Calculated properties

Formula  Space group  Case  Method  Remark  Result
W₃TaS₂Se₄Te₂  P3m1, #156  -  r2SCAN+D3(BJ)  -  near-Fermi-level density of states (DOS, window half-width ≈ 0.4 eV) 0.291 states/eV per atom
Sc3RhIr2Ge3  Amm2  -  vdW-DF3-opt2  -  near-Fermi-level density of states (DOS, window half-width ≈ 0.2 eV) 0.341 states/eV per atom
Ti₂SiBiTe₂  P4̄m2, #115  -  rVV10  without LO-TO splitting  ω_max(Γ) 252 cm-1
C₃H₇NO₂  P1̄, #2  at 2 GPa  mTASK  -  CBM effective mass 4.24 m₀